Calculated properties

crystal & symmetry & system & theory & remark & result & experimental value \\
\hline
CdC$_{4}$N$_{2}$H$_{4}$Cl$_{2}$ & C2/m & point defect $\mathrm{Te_{Cl}}$, substituted fraction x = 1/4 & DD-r2SCANH & doubtful & calculated widest gap near the Fermi level 2.959 eV & - \\
HfSnO4 & Cmmm & Bi substituting for Sn, 1 in 8 & AK13 & - & net spin moment of the cell 0.997 μB; largest spin moment on one atom 0.231 μB & - \\
Mg-Y-Au-Cu compound MgYAuCu & F$\bar{4}$3m & (110) surface, thickness t = 9.5 Å & mBEEF & - & work function 3.3 eV & - \\
NiPtO3 & R-3 & (11-20) surface, 5.1 Å film & HISS & not the ground state & net moment 0.4 μB per atom & - \\
HgZn$_{5}$S$_{3}$Se$_{3}$ & Pm & point defect $\mathrm{Hg_{S}}^{×}$ (next to 4 Zn), 24-atom supercell, referenced to the pure elements & r2SCAN+SOC & doubtful: it includes the strain energy of another functional's geometry & defect formation energy 4.2 eV & - \\
1T-zirconium ditelluride & P$\bar{3}$m1 & - & rev-vdW-DF2 & - & density of states within about 0.4 eV of the Fermi level 0.323 states/eV per atom & - \\
yttrium nickel boride Y$_{2}$Ni$_{6}$B & - & (111)-oriented film, ca. 9 Å thick, in the ordered crystal's own setting, outermost Y sites occupied by Er & HSE06 hybrid DFT & - & net moment 0.4 μB per atom & - \\
orthorhombic Ag₂ZnGeS₄ & Pmn2₁ & - & HSE06 hybrid DFT & - & calculated smallest direct gap 1.897 eV & Ag2ZnGeS4 (tetragonal, I-42m): band gap 2.5 eV \\
Ni4ZnO5 & C2/m & (100) surface, 12.8 Å film & HSE06 hybrid DFT & not the ground state; doubtful & electron affinity 5.2 eV & - \\
ferroelectric lithium niobate & R3c & point defect $\mathrm{Zn_{Li}}$, substituted fraction x = 1/8 & r2SCAN meta-GGA & - & lattice constant a 5.154 Å; lattice constant c 13.90 Å; mean distance from the doped site to its 6 nearest neighbours 2.146 Å; change in volume per atom 0.735 % & - \\
Y$_{2}$Cu$_{2}$GeSn (11$\bar{2}$0) surface & P3m1 & thickness t = 6.5 Å & HSE06 hybrid DFT & - & work function 4.1 eV & - \\
Pt4Ag5 & I4/mmm & Zn substituting for Pt, 1 in 12 & r2SCAN-L & - & density of states within about 0.4 eV of the Fermi level 0.505 states/eV per atom & - \\
B-vanadium pentoxide & C2/c & point defect $\mathrm{Rh_{V}}$, substituted fraction x = 1/8 & DFT (PBEsol) & - & substitution energy 6.6 eV & - \\
strontium magnesium palladium silicide SrMgPdSi$_{2}$ & I$\bar{4}$m2 & (100) surface, thickness t = 8.5 Å & r2SCAN meta-GGA & - & surface energy 1.1 J/m² & - \\
Ta-W-Ru compound Ta$_{5}$WRu$_{4}$ & P4/mmm & (110) surface, thickness t = 9.0 Å & r2SCAN+SOC & doubtful: it includes the strain energy of another functional's geometry & surface energy 2.4 J/m² & - \\
La$_{2}$Ta$_{2}$O$_{5}$Se$_{2}$ & I4/mmm & - & SOGGA & doubtful: it includes the strain energy of another functional's geometry & energy of formation -2.6 eV per atom & - \\
1T-NbS2 & P-3m1 & Si substituting for S, 12.5% Si & MS1 & - & density of states within about 0.4 eV of the Fermi level 0.477 states/eV per atom & - \\
WMo6 & I4/mmm & - & DFT (PBEsol) & - & density of states within about 0.2 eV of the Fermi level 0.610 states/eV per atom; shear modulus (Hill average) 130.4 GPa; Young's modulus (Hill average) 339.7 GPa; elastic constant C11 504.9 GPa; elastic constant C12 176.8 GPa; elastic constant C13 177.3 GPa & - \\
SrBi$_{2}$HfS$_{4}$O$_{2}$ & P1 & - & r2SCAN meta-GGA & - & density 5.859 g/cm³; mean distance to the nearest neighbour 2.319 Å; lattice constant a 6.601 Å; lattice constant b 6.718 Å; lattice constant c 7.055 Å; mean distance from O to its nearest neighbour 1.961 Å & - \\
chalcopyrite MgSiAs2 & I-42d & Se substituting for Si, 1 in 8 & HSE06 hybrid DFT & doubtful: it includes the strain energy of another functional's geometry & substitution energy 2.4 eV & - \\
Cu$_{2}$ZnSnSeTe$_{3}$ (010) surface & Cm & thickness t = 4.2 Å & r2SCAN meta-GGA & - & mean distance to the nearest neighbour 2.532 Å; distance between the film's outermost nuclei 4.213 Å; shortest distance between two atoms 2.402 Å & - \\
NaScBi2O6 & R3 & neutral Sc-on-Bi antisite (site 2 of 2), 30-atom cell, from the pure elements & DFT (PBEsol) & - & defect formation energy -5.5 eV & - \\
Mg$_{2}$SnSiP$_{4}$ & I$\bar{4}$ & - & DFT (PBEsol) & - & volume 23 Å³ per atom & - \\
Ru-Ni compound RuNi & P3m1 & (11$\bar{2}$0) surface, thickness t = 3.9 Å & HSE06 hybrid DFT & - & net moment 1.0 μB per atom & - \\
PtPd$_{2}$Te$_{3}$Se$_{3}$ & R3 & two-dimensional (2D) nanosheet, 2L & r2SCAN+D3(BJ) & - & cleavage energy 0.7 J/m² & - \\
Co-Pd-Ni compound CoPdNi$_{2}$ & P$\bar{6}$m2 & (11$\bar{2}$0) surface, thickness t = 3.8 Å & PBEsol+DMFT & - & largest lasting moment of a d shell in the paramagnet 1.672 μB; largest instantaneous moment of a d shell 1.909 μB; mass enhancement of the quasiparticles 4.412 & - \\
Au-Cu compound Au$_{2}$Cu$_{13}$ & P$\bar{1}$ & point defect $\mathrm{Hg_{Au}}$, substituted fraction x = 1/4 & SOGGA & - & density of states within about 0.4 eV of the Fermi level 0.302 states/eV per atom & - \\
VW$_{2}$CN$_{2}$ & P3m1 & point defect $\mathrm{v_{C}}^{×}$, supercell size: 24 atoms & rSCAN & - & density of states within about 0.4 eV of the Fermi level 0.376 states/eV per atom & - \\
zirconium niobium aluminum carbide Zr$_{3}$NbAl$_{2}$C$_{2}$ & P3m1 & point defect $\mathrm{Zr_{Nb}}^{×}$, 32-atom supercell, referenced to the pure elements & mBEEF & doubtful: it includes the strain energy of another functional's geometry & defect formation energy -0.5 eV & - \\
Cd2ZnSe3 & Imm2 & (010) surface, 18.9 Å film & DFT (PBEsol) & - & electron affinity 4.6 eV & - \\
hafnium trisulfide (HfS$_{3}$) & P2$_{1}$/m & vanadium atom occupying a Hf lattice site, substituted fraction x = 1/8 & r2SCAN+D3(BJ)-ATM & - & net spin moment of the cell 1 μB; largest spin moment on one atom 1.222 μB & - \\
tungsten ruthenium germanide WRu$_{3}$Ge$_{4}$ & R3 & point defect $\mathrm{Ge_{Ru}}^{×}$, 32-atom supercell, referenced to the pure elements & SevenNet-0 (machine-learned potential) & - & defect formation energy 1.2 eV & - \\